DFT results

* reaction RuO(MeCp)* → RuO* + (MeCp)* on Ru(0001): rev-vdW-DF2 (remark: this method puts whole depositions too far uphill) reaction energy relative to isolated adsorbed species, without coadsorbate interactions -0.11 eV
* *CH3C(C)CH3 → *CH3C(C)CH2 + *H over Mo(110): r2SCAN+rVV10//rev-vdW-DF2 (remark: not checked against measurements) reaction energy relative to isolated adsorbed species, without coadsorbate interactions -0.78 eV
* OH-terminated amorphous SiO2 (4.1 OH nm⁻²), reaction O-H* + Mo(NtBu)2(NMe2)2 → O-Mo(NtBu)(NHtBu)(NMe2)2* (Mo(NtBu)2(NMe2)2 = bis(tert-butylimido)bis(dimethylamido)molybdenum), 1.45 nm² cell: rev-vdW-DF2//r2SCAN+rVV10 (remark: not checked against measurements; one patch of a glass that a learned potential made; the reference surface relaxed to a lower form; the slab has a lower form) energy of the adsorbed products relative to the separated reactants -1.54 eV
* 4H-SiC (000-1) surface with the remaining sites H-covered, reaction SiH3* → SiH2* + H* (decomposition of an adsorbed fragment; the group's H moves to a surface C atom that is two bonds from its site) at two neighbouring top atoms (C-SiH3 and bare C), 0.98 nm² cell: rev-vdW-DF2//r2SCAN+rVV10 (remark: not checked against measurements) energy of the products relative to the reactants -0.48 eV
* *CH3CHO → *CH3CO + *H over Cu(111): rev-vdW-DF2 (remark: not checked against measurements) reaction energy relative to isolated adsorbed species, without coadsorbate interactions 0.23 eV
* the reaction AlH2(hfac)* → AlH2* + hfac* on Al-terminated θ-CuAl2(001), hfac: hexafluoroacetylacetonate: r2SCAN+rVV10//rev-vdW-DF2 (remark: this method puts whole depositions too far uphill; the surface itself rearranges) reaction energy relative to isolated adsorbed species, without coadsorbate interactions 0.03 eV
* amorphous Si3N4 with 4.3 NH2 and 4.3 NH per nm², carrying the product of Mo(CO)6 → Mo(CO)5* + CO, reaction Mo(CO)5* + H2 → Mo(CO)4(H2)* + CO, 1.16 nm² cell: optB88-vdW//r2SCAN+rVV10 (remark: not checked against measurements; its edge-sharing tetrahedra may be unusually reactive; one patch of a glass that a learned potential made; the slab has a lower form) energy of the adsorbed products relative to the separated reactants 0.85 eV, net reaction energy with reactants and products at infinite separation 1.14 eV, energy required to desorb the gaseous product 0.28 eV
* reaction Ti(CH3CH(CH3)O)2(NH)* + H* → Ti(CH3CH(CH3)O)(NH)* + CH3CH(CH3)OH* on N/Ti-terminated TiN(100): rev-vdW-DF2 (remark: this method puts whole depositions too far uphill) reaction energy relative to isolated adsorbed species, without coadsorbate interactions 1.38 eV
* OH-terminated amorphous HfO2 (6.7 OH nm⁻²), reaction O-H* + Ru(tmm)(CO)3 → O-Ru(CO)3(tmm·H)* (Ru(tmm)(CO)3 = tricarbonyl(trimethylenemethane)ruthenium) at a full inhibitor layer of trimethoxy(propyl)silane (bound by Si(nPr)(OMe)3 + H* → SiC5H13O2* + CH4O; 2.5 per nm²), less one molecule per cell,, 1.19 nm² cell: rev-vdW-DF2//r2SCAN+rVV10 (remark: not checked against measurements; one patch of a glass that a learned potential made; other bonds change too) energy of the adsorbed products relative to the separated reactants -0.69 eV
* the reaction CH3NCH* → CH3NC* + H* on Si-terminated C49-TiSi2(021) (axes a < c < b): r2SCAN+rVV10//rev-vdW-DF2 (remark: not checked against measurements) reaction energy relative to isolated adsorbed species, without coadsorbate interactions 0.28 eV
* bare W(110), reaction [C5H7O2]* + MoOCl4 → Cl* + [C5H7O2]MoOCl3* at a full inhibitor layer of acetylacetone (enol) (bound by Hacac → C5H7O2* + ½ H2; 2.7 per nm²), 1.48 nm² cell: optB88-vdW//r2SCAN+rVV10 (remark: not checked against measurements; other bonds change too) energy of the adsorbed products relative to the separated reactants -1.16 eV
* AlN(0001) with 0.75 ML NH2 + 0.25 ML NH3 on the surface Al atoms, reaction N-H* + MoOF4 → N-MoF4(OH)*, 1.00 nm² cell: HSE06-D3(BJ)//r2SCAN+rVV10 (remark: not checked against measurements; other bonds change too; the polar slab has an unscreened field) E(adsorbed products) − E(separated reactants), with the surface annealed -1.32 eV